Q: What does r²SCAN give for SnO2 (space group I4_1/amd, tetragonal) (lattice parameters set to TiO2 values)?
A: The hole mass (harmonic mean over directions) is 2.968 m_e.

Q: What does r²SCAN give for BaCaTi2O6 (space group Fm-3m, cubic) (-1.5% biaxial strain parallel to (111)) (remark: doubtful: the result may have an error that comes from the set-up or the analysis)?
A: The hole mass (harmonic mean over directions) is 1.166 m_e.

Task: estimate the r²SCAN result for AgTlS (space group Pnma, orthorhombic).
Answer: hole mass (harmonic mean over directions) 0.762 m_e, shear modulus (Hill average) 10.82 GPa, Young's modulus (Hill average) 29.33 GPa, Poisson's ratio (Hill average) 0.355 and longitudinal speed of sound in a polycrystal 2.480 km/s

Task: estimate the SCAN result for K3Cl2Br (space group P-3m1, trigonal).
Answer: hole mass (harmonic mean over directions) 1.436 m_e

Q: What does MS2 give for Ruddlesden-Popper Sr2ZrO4 (space group I4/mmm) (at 4 GPa)?
A: The hole mass (harmonic mean over directions) is 1.473 m_e.

Q: What does LDA give for paraelectric LiTaO3?
A: The hole mass (harmonic mean over directions) is 1.612 m_e.

Task: estimate the GGA-PBE result for olivine Mg2SiO4 (-0.75% [100] uniaxial strain).
Answer: hole mass (harmonic mean over directions) 2.175 m_e, energy relative to the unstrained cell 0.367 meV/atom and uniaxial stress, positive in tension -1.216 GPa

Task: estimate the LDA result for a 2D slab of HfZrSn2S8.
Answer: hole mass (harmonic mean over directions) 0.345 m_e